compound  symmetry  system  method  remark  result
Hf2Fe3Sn intermetallic  P63/mmc, #194  neutral iron vacancy, 36-atom supercell  GGA-PBEsol  doubtful  net μ_spin per cell 21.15 μB
RuRh4Al5 intermetallic  P4/mmm, #123  (110) surface, film thickness 8.4 Å  HSE  -  density of states within about 0.2 eV of the Fermi energy 0.306 states/eV per atom
hafnium tantalum niobium carbide (Hf3Ta3NbC7)  P1, #1  -  r²SCAN  -  density of states within about 0.4 eV of the Fermi energy 0.259 states/eV per atom
NbMo2CrC2  P3m1  -  HSE  doubtful: the average over energy may be far from the value at the Fermi level itself, and can even change the other way  density of states within about 0.4 eV of the Fermi energy 0.377 states/eV per atom
gallium aluminum nitride (Ga2AlN3)  C2221, #20  neutral gallium vacancy (site 1 of 2), 48-atom supercell  GGA-PBEsol  -  net μ_spin per cell 3 μB; max. atomic spin moment ms 0.481 μB
potassium iridium sulfide (KIrS2)  R3m, #160  (11-20) surface, film thickness 9.2 Å  GGA-PBEsol  -  electron affinity 3.15 eV
ordered InTe0.5Se0.5  P-3m1, #164  free-standing 2D crystal, 1L  LDA  doubtful  ionization potential 5.57 eV
lead cadmium sulfide (Pb4CdS5)  I4, #79  (110) surface, film thickness 12.9 Å  GGA-PBEsol  -  surface energy per unit area 0.32 J m-2
CaAu3Al7 intermetallic  R-3c, #167  neutral aluminum vacancy (9-fold site), 44 atoms per supercell, pure elements as reference  r²SCAN  -  E_form 2.06 eV
HgCd2 intermetallic  I4/mmm, #139  (001) surface, film thickness 4.3 Å  CHGNet 0.3.0 (machine-learned potential)  -  surface energy per unit area 0.19 J m-2
RuRh2Pt  I-4m2  (100) surface, 9.5 Å film  HSE  doubtful: it includes the strain energy of another functional's geometry  surface energy per unit area 2.75 J m-2
Sc4CTeS  Imma  -  MACE-MPA-0 (machine-learned potential)  -  formation enthalpy -0.94 eV/atom